First-principles data

At the DD-r2SCAN level, a Fe interstitial defect in beta-Si3N4 in P63/m, No. 176 (net spin 2 μB at charge 0 and 3 μB at charge -1, in a metastable form at charge 0) (remark: a lower electronic state was found) shows a mass-weighted atomic displacement between the relaxed 0 and -1 charge states of 4.38 amu^½ Å and a largest atom displacement on changing charge state, 0/-1 of 0.48 Å.

At the r²SCAN level, a Tc atom occupying a Hf lattice site in monoclinic HfO2 in P21/c, No. 14 (net spin 0 μB at charge -3 and 1 μB at charge -4, in a metastable form at charge -3) (remark: one charge is never the lowest (negative U); a lower electronic state was found) shows a mass-weighted atomic displacement between the relaxed -3 and -4 charge states of 3.05 amu^½ Å and a largest atom displacement on changing charge state, -3/-4 of 0.18 Å.

According to HISS, a H interstitial defect adjacent to an O self-interstitial in low quartz (SiO2) (net spin 1 μB at charge 0 and 0 μB at charge -1, in a metastable form at charge 0) has a mass-weighted atomic displacement between the relaxed 0 and -1 charge states of 12.81 amu^½ Å and a largest atom displacement on changing charge state, 0/-1 of 2.24 Å.

At the r²SCAN level, a vacancy of Si next to interstitial Li in diamond cubic Si in Fd-3m (net spin 2 μB at charge -1 and 1 μB at charge -2) (remark: the spin is unsure; one charge would lose its carrier to a band) shows a mass-weighted atomic displacement between the relaxed -1 and -2 charge states of 1.53 amu^½ Å and a largest atom displacement on changing charge state, -1/-2 of 0.18 Å.